DFT results

## GaP (F-43m), Si on Ga's site at the perfect screw dislocation, Burgers vector 1/2⟨110⟩, line along ⟨110⟩, core structure: glide set, reconstructed with a double period, one defect per 15.4 Å of line
r2SCAN results
d_min(Si–X) in bulk, X = any neighboring atom, charge state +1: 2.29 Å
Löwdin charge of Si in the bulk, charge state +1: 0.47 e